Calculated properties

Task: estimate the CHGNet 0.3.0 (machine-learned potential) result for B19 WIr (Pmma) (+1.12% shear strain between [001] and [100]).
Answer: energy difference ΔE with respect to the unstrained lattice 0.222 meV per atom and shear stress component 0.416 GPa